{"formula": "CsRbNbVN4", "sg": "F-43m", "xc": "HSEsol", "remark": "doubtful", "hole conductivity effective mass (directional harmonic mean) [m_0]": 0.378}
{"formula": "ZrP2O6F2", "sg": "P-3m1", "case": "two-dimensional (2D) nanosheet, 1 layer", "xc": "OFR2", "ionisation energy [eV]": 7.76}
{"formula": "RhPt4Al5", "sg": "P4/m", "case": "(101) surface, 8.5 Å film", "xc": "LDA", "work function Φ [eV]": 4.56}
{"formula": "WPdNi6", "sg": "P4/mmm", "case": "neutral W vacancy defect, 32-atom cell, from the pure elements", "xc": "PET-OMat-S (machine-learned potential)", "defect formation enthalpy ΔH_f [eV]": 2.09}